## adsorbate-free Ru(0001), surface Ru atom (bonded to 9 Ru, and to Cl of the adsorbate; level with the adsorbate-free surface's top heavy atom; one of 6 alike) beside reacted GaCl3 (split into ClGa (on Ru) and 2 × Cl (on Ru)), coverage 0.99 per nm²
PBEsol ΔSCF on r2SCAN+rVV10 geometries results
remark: its lab check passed, but had no case like this; other products may be lower
Fermi-referenced Ru 3d5/2 XPS binding energy calibrated to a single measured peak: 279.78 eV
Ru 3d5/2 binding energy shift relative to the substrate peak: -0.22 eV